Computed values

With r²SCAN+rVV10, we obtain for half-Heusler YPtSb(110) with a cubic RhSi(110) overlayer a shortest interatomic distance across the interface of 2.44 angstrom and an interface dipole potential of 1.58 eV.
Calculations on cubic Cu3TaS4(110) with a hexagonal ZrB2(10-11) overlayer with r²SCAN+rVV10 yield a shortest interatomic distance across the interface of 1.92 angstrom and an interface dipole potential of -1.67 eV.
With r²SCAN+rVV10, we obtain for C2/c Bi2Ti4O11(100) on P-43m Cu3TaS4(100) a shortest interatomic distance across the interface of 1.83 angstrom.
With r²SCAN+rVV10, we obtain for cubic La2O3(110) with a cubic Ir(110) overlayer a shortest interatomic distance across the interface of 2.04 angstrom and an interface dipole potential of 2.73 eV.
Calculations on cubic Si(100) with a trigonal Sm2O2Se(01-11) overlayer with r²SCAN+rVV10 yield a shortest interatomic distance across the interface of 1.71 angstrom and an interface dipole potential of -1.85 eV.
With r²SCAN+rVV10, we obtain for trigonal Cs2PtC2(11-20) with a fcc Cu(100) overlayer a shortest interatomic distance across the interface of 2.43 angstrom and an interface dipole potential of 2.85 eV.
With r²SCAN+rVV10, we obtain for R-3m Sb2Te3(0001) on Fd-3m Si(111) a shortest interatomic distance across the interface of 2.62 angstrom.
Calculations on rhombohedral Al6Ge5(10-11) with an orthorhombic MgGeN2(010) overlayer with r²SCAN+rVV10 yield a shortest interatomic distance across the interface of 1.85 angstrom and an interface dipole potential of -0.737 eV.
Calculations on tetragonal WO3(001) with a cubic LaCd(100) overlayer with r²SCAN+rVV10 yield a shortest interatomic distance across the interface of 2.46 angstrom and an interface dipole potential of -2.92 eV.
With r²SCAN+rVV10, we obtain for chalcopyrite CuAlTe2(110) with a fcc Al(110) overlayer a shortest interatomic distance across the interface of 2.43 angstrom and an interface dipole potential of -0.358 eV.
With r²SCAN+rVV10, we obtain for orthorhombic LiB3O5(100) with a tetragonal MoO2(100) overlayer a shortest interatomic distance across the interface of 1.48 angstrom and an interface dipole potential of 2.27 eV.
With r²SCAN+rVV10, we obtain for cubic BP(110) with a B2 HoMg(110) overlayer a shortest interatomic distance across the interface of 2.35 angstrom and an interface dipole potential of -1.65 eV.